First-principles data

compound  symmetry  system  method  volume per atom [Å3/atom]
NbGaSe4  P2/m, monoclinic  biaxial ε∥ = +0.8%, (100) plane  PBE+D3(BJ)  22.2
VMo2N3  P-3m1, trigonal  under 1.5 GPa pressure  GGA-PBEsol  9.3